DFT results

cubic ScPd6Bi [Fm-3m, #225]
functional: r2SCAN
net magnetization: 0.00 Bohr magnetons per atom

orthorhombic CsCuZrS3 [Cmcm, #63]
functional: r²SCAN+rVV10
net magnetization: 0.00 Bohr magnetons per atom

rhombohedral MnMoN2 [R3m, #160]
functional: r2SCAN
net magnetization: 0.00 Bohr magnetons per atom

orthorhombic KAl2Ge2 [Pnma, #62]
functional: r2SCAN
net magnetization: 0.00 Bohr magnetons per atom

CuTaTe3 [Pnma]
functional: r²SCAN+D4
net magnetization: 0.00 Bohr magnetons per atom

orthorhombic KSc2F7 [Cmmm, #65]
functional: PBE
net magnetization: 0.00 Bohr magnetons per atom

tetragonal HfRhPd2 [P4/mmm, #123]
functional: r2SCAN
net magnetization: 0.00 Bohr magnetons per atom

monoclinic Li3HoBr6 [C2/m, #12]
functional: r²SCAN+rVV10
remark: 4f moments left out
net magnetization: 0.00 Bohr magnetons per atom